r²SCAN gives In<sub>2</sub>O<sub>3</sub> (Ia-3) doped with manganese to 9.5×10²⁰ cm⁻³ (3.12% of the indium sites) (periodic array of neutral dopants, site beside 6 O, at the undoped r2SCAN lattice, site symmetry 2, no spin-orbit coupling) (remark: not checked against measurements; another form is close in energy, and other methods may prefer it) a band centre of the minority-spin Mn d states in the conduction band above the VBM of 4.45 eV, a lower edge of the minority-spin Mn d resonance in the conduction band relative to the valence band maximum of 3.98 eV, an upper edge of the minority-spin Mn d resonance in the conduction band relative to the VBM of 5.14 eV, an occupancy of the minority-spin Mn d level in the conduction band of 0.0 % and an on-site Mn contribution to the minority-channel Mn d state in the conduction band of 70 %. LC-ωPBE-D3(BJ)/SMD//B3LYP-D4 predicts that the aqueous cleavage of the Si-N bond of Si(OH)3-NH2 (a cluster model of silicon nitride) by water (helped by H2SO4) (3 further explicit waters, etchant at 1 mol/L, its parts already together, associative path) (remark: this method missed its lab check) has a relative Gibbs energy of the pre-reactive complex (25 °C, separated reactants as zero) of -24.4 kJ/mol. PBEsol ΔSCF on r²SCAN geometries gives a barium-for-hafnium substitution paired with hydrogen in an interstitial position in monoclinic HfO<sub>2</sub> [P2<sub>1</sub>/c] (charge -3, on the O site with 3 Hf at 2.04 to 2.14 Å, atom: O with 2 Hf at 1.96 to 2.05 Å, 2 O at 2.37 to 2.51 Å and 1 Ba at 2.45 Å, part of the defect) (remark: such values missed their lab check) an O 1s XPS chemical shift vs. the mean of all oxygen sites in the defect-free crystal of -1.70 eV. HSE predicts that W on In's site near the interface of amorphous HfO2 on amorphous In3GaZn2O8 (0.7 Å into the amorphous In3GaZn2O8 from interface 2, at a site bonded to 6 O) (remark: one site in one model) has an integrated spin density in charge state +1 of 0.00 Bohr magnetons, a shortest bond distance from the W atom, to a neighbouring O, charge state +1 of 1.763 angstrom and an IAO-based partial atomic charge on W at total charge +1 of 2.01 e. r²SCAN+rVV10 predicts that the reaction O-WCl4* + H2 → O-WHCl3* + HCl (co-reactant's ligand exchange; following O-H* + WCl5 → O-WCl4* + HCl; the grafted W is bonded to one O and one OH of the surface) on hydroxylated α-cristobalite SiO<sub>2</sub>(101) with 4.9 single silanols per nm² (1.63 nm² cell) (remark: not checked against measurements) has a reactant adsorption energy (negative if bound) of -0.09 eV, an E<sub>rxn</sub> (separated products vs. separated reactants) of 1.09 eV, an E<sub>rxn</sub> at the most stable site found (separated products vs. separated reactants) of 1.01 eV, a product-complex energy relative to the separated reactants (products adsorbed, not yet desorbed) of 0.78 eV and a desorption energy of the gaseous product of 0.32 eV. transition-state theory with Eckart tunneling on r²SCAN-D4//ωB97X-D3(BJ) predicts that the gas-phase protolysis SiH(CH3)(OCH3)2 + CH3OH → SiH(OCH3)3 + CH4 (remark: the same calculation in ωB97M-V missed its lab check on rates) has a decadic logarithm of the reaction rate constant in cm³ per molecule per second at 100 °C in the high-pressure limit of -34.1, a decadic logarithm of the reaction rate constant in cm³ per molecule per second at 200 °C in the high-pressure limit of -30.2, a decadic logarithm of the reaction rate constant in cm³ per molecule per second at 300 °C in the high-pressure limit of -27.6 and a decadic logarithm of the reaction rate constant in cm³ per molecule per second at 400 °C in the high-pressure limit of -25.7. HSE06 on r²SCAN geometries predicts that Zn<sub>2</sub>SnO<sub>4</sub> (P<sub>4122</sub>) with 25% of the Sn sites occupied by Ti (3.1×10²¹ cm⁻³) (periodic array of neutral dopants, at the undoped r2SCAN lattice, no spin-orbit coupling) (remark: not checked against measurements) has a number of itinerant carriers in the host bands per dopant of 0.00 and a computed forbidden energy gap of the dopant-free host of 3.228 eV. transition-state theory with Eckart tunneling on ωB97M-V//ωB97X-D3(BJ) gives the formation of Ru(NH₂)₂Cl₄ from RuCl₄ and N₂H₄ by gas-phase oxidative addition (remark: this method missed its lab check on rates; a ground state's spin is unsure; spin-contaminated; needs a change of spin, so may be far slower; may be far slower at low pressure; the pair may be trapped as a complex) a log10 of the reactive fraction of collisions (spin-triplet route, 100 °C, infinite-pressure limit) of -13.8, a log10 of the reactive fraction of collisions (spin-triplet route, 200 °C, infinite-pressure limit) of -11.8, a log10 of the reactive fraction of collisions (spin-triplet route, 300 °C, infinite-pressure limit) of -10.4 and a log10 of the reactive fraction of collisions (spin-triplet route, 400 °C, infinite-pressure limit) of -9.4. GGA-PBEsol gives an adsorbed Zr monomer at a type-B step (triangular microfacet) on Ru(0001) a closest Ru contact distance at the base of the step of 2.56 angstrom, a Bader charge at the step's foot of 1.21 e and an absolute value of the Hirshfeld magnetic moment at the step's foot of 0.00 Bohr magnetons. r²SCAN+rVV10 gives rock salt GaN with Zn on 4.17% of the cation sites and Ge on 4.17% of the cation sites (stress-free, one quasi-random Ga44Zn2Ge2N48 cell) an ECN of N of 5.9 and a mean interatomic distance from N to its bonded neighbors of 2.103 angstrom. r²SCAN predicts that a cadmium-for-aluminum substitution in ordered In<sub>0.25</sub>Al<sub>0.75</sub>P [P-43m] (an ordered alloy) has an unpaired-spin count for q = 0 of 1 and an unpaired-spin count for q = -1 of 0.0. r²SCAN+rVV10 gives one F atom on free-standing monolayer h-BN with a Stone–Wales defect (the relaxed defect's two sides differ, and one is called the upper, where it lands from above) (remark: the atom heals the defect) a harmonic frequency of the adsorbate's highest mode (frozen substrate) of 687 cm⁻¹, a wavenumber of the guest's 2nd highest vibration in the harmonic approximation (sheet immobilised) of 268 cm⁻¹ and a 3rd highest guest harmonic frequency in the rigid-membrane approximation of 175 cm⁻¹. LAK on r²SCAN geometries gives an O atom (bonded to 1 In and 2 Ga; 2.65 Å from the defect) at an O vacancy holding one H (charge -1; as H on metal; the missing O was bonded to 2 In and 2 Ga; nearest metals Ga at 1.7 Å, Ga at 1.9 Å, In at 2.9 Å, In at 3.4 Å and In at 3.4 Å) in amorphous In-Ga-Zn oxide (In:Ga:Zn = 3:2:1) (remark: such values missed their lab check; a learned potential made the glass; it may ionize in a larger cell; metals trap two of the electrons, and in HSE06 such forms are almost never as stable as charge +1; includes a lasting rearrangement of the glass) a nuclear quadrupole coupling constant C_Q of ¹⁷O of 4.40 MHz. LAK on r²SCAN geometries gives an O atom (bonded to 4 Zn; 2.70 Å from the defect) at interstitial H (charge -1; as H on metal; nearest metals Zn at 1.7 Å, Zn at 1.7 Å, Zn at 3.1 Å, Zn at 3.1 Å and Zn at 3.3 Å) in amorphous In-Ga-Zn-O (In:Ga:Zn = 1:3:6) (remark: such values missed their lab check; a learned potential made the glass; usually not the lowest form at this charge) a nuclear quadrupole coupling constant C_Q of ¹⁷O of 2.26 MHz. r²SCAN ΔSCF on r²SCAN+rVV10 geometries gives a surface Al atom (bonded to 3 O, and to Cl of the adsorbate; 0.4 Å above the adsorbate-free surface's top heavy atom) beside reacted WOCl4 (split into Cl2OW (on Al and O) and 2 × Cl (on Al)) on pristine (0001) facet of α-phase Al<sub>2</sub>O<sub>3</sub> (coverage 0.73 per nm²) (remark: its lab check passed, but had no case like this; other products may be lower) an E<sub>B</sub>(Al 2p3/2) − E<sub>B</sub>(substrate Al 2p3/2) of 0.38 eV, an Al 2p3/2 XPS shift due to initial-state effects, measured from the substrate's own peak of 0.17 eV and an Al 2p3/2 core-level shift from the substrate line (final-state part only) of 0.21 eV. HSE06 ΔSCF on r²SCAN geometries predicts that Sn on Ga's site next to interstitial H in β-Ga2O3 [C2/m] (charge 0, on the Ga site with 6 O at 1.94 to 2.07 Å, atom: Ga with 1 H at 1.70 Å and 4 O at 1.88 to 1.90 Å, 1.7 Å from the defect) (remark: such values missed their lab check, which had only other elements) has a ΔE<sub>B</sub>(Ga 2p) relative to the same site in the perfect lattice of -0.53 eV and a Ga 2p XPS chemical shift vs. the mean of all gallium sites in the defect-free crystal of -0.49 eV.